Simulation summary

According to optB88-vdW//rev-vdW-DF2, the dissociation of adsorbed CH$_3$N(CH$_3$)CH$_2$CHN(CH$_2$)CH$_3$ into adsorbed CH$_3$N(CH$_3$)CH$_2$CN(CH$_2$)CH$_3$ and H on the Al/Co-terminated CoAl(110) surface (remark: not checked against measurements) has a ΔE of reaction with adsorbates at infinite separation of -0.14 eV. According to rev-vdW-DF2, MoO(OH)I$_2$* dissociation into MoOI$_2$* and OH* on Mo(110) (remark: this method puts whole depositions too far uphill) has a ΔE of reaction with adsorbates at infinite separation of -0.22 eV. At the r²SCAN+rVV10//rev-vdW-DF2 level, *CH$_2$CH(CH$_2$)O + *O → *CH$_2$CH(CH)O + *OH on Ir(111) (remark: not checked against measurements) shows a ΔE of reaction with adsorbates at infinite separation of 0.72 eV. At the ωB97M-V//r²SCAN+rVV10 level, the reaction O-H* + O-SiH2(NHtBu)* → (O)2SiH2* + tBuNH2 (later ligand exchange; following O-H* + SiH2(NHtBu)2 → O-SiH2(NHtBu)* + tBuNH2; the grafted Si is bonded to one O of the surface) on hydroxyl-terminated α-Al$_2$O$_3$(0001), 15.3 bridging OH per nm² (1.37 nm² cell) (remark: not checked against measurements) shows a reaction energy to the separated products at the best site found of 0.52 eV. According to r²SCAN+rVV10//rev-vdW-DF2, I atom transfer from adsorbed CH$_3$I to the Al-terminated Al$_3$Ta(110) surface, leaving CH$_3$* (remark: not checked against measurements) has a ΔE of reaction with adsorbates at infinite separation of -1.65 eV. According to optB88-vdW//r²SCAN+rVV10, the reaction RuO4 → RuO3* + O* at a full inhibitor layer of butanethiol (bound by BuSH → C4H9S* + ½ H2; 5.7 per nm²) on clean Ru(0001) (1.57 nm² cell) (remark: not checked against measurements; the inhibitors move aside, over an unknown barrier) has a ΔE, separated reactants → adsorbed products of -2.91 eV. At the rev-vdW-DF2 level, loss of one I atom from adsorbed CH$_3$I to the surface, forming CH$_3$* and I*, on Si-terminated WSi$_2$(112) in the tetragonal phase (remark: not checked against measurements) shows a ΔE of reaction with adsorbates at infinite separation of -2.19 eV. At the RPBE//rev-vdW-DF2 level, the reaction Ru(C6H6)(chd)* → Ru(cyclo[CH2CHCHCHCHCH])(C6H6)* + H* on Ru/Si-terminated CsCl-type RuSi(110) (chd: 1,3-cyclohexadiene) (remark: this method puts whole depositions too far uphill) shows a ΔE of reaction with adsorbates at infinite separation of 0.91 eV.